{"compound": "Sc2InGaN4", "space_group": "R3m, no. 160", "system": "neutral vacant Ga site, simulation box of 32 atoms", "method": "DFT-PBEsol", "remark": "doubtful: the moment doesn't fit the electron count, so bands are partly filled on this k-mesh", "calculated widest gap near the Fermi level [eV]": 0.770, "calculated gap between filled and empty levels [eV]": 0.000}